Calculated properties

Q: What does PBEsol on HSE06 geometries give for substitutional aluminum on the zirconium site neighboring substitutional nitrogen on the oxygen site in baddeleyite (zirconium(IV) oxide) (charge +1, spin 1/2, on the O site with 3 Zr at a mean 2.09 Å, about C1 symmetry, nucleus: O with 3 Zr at 2.11 to 2.23 Å and 1 Al at 2.41 Å, 2.7 Å from the atom with the most spin) (remark: this charge is never the stable one)?
A: The isotropic hyperfine interaction with the oxygen-17 nucleus is -5.96 MHz, the uniaxial hyperfine constant b of the oxygen-17 nucleus (A∥ = a + 2b) is -4.87 MHz, the electric quadrupole interaction constant eQV_zz/h of O-17 is -0.26 MHz and the site spin magnetisation (Voronoi-cell integration) is 0.030 electrons.

Task: estimate the rev-vdW-DF2 result for diffusion of C toward the bulk at the Si/Ti-terminated TiSi(210) surface (axes b < c < a, 1.0 C atoms/nm², from its most stable site up to 2.15 Å deep to that 2.15 to 4.3 Å deep) (remark: not checked against measurements; a host atom moved far off its site).
Answer: zero-point-exclusive overall barrier height 1.89 eV, shift in activation energy due to zero-point vibrations 0.01 eV and attempt frequency ν0 (T = 300 °C) 4.5e+12 s⁻¹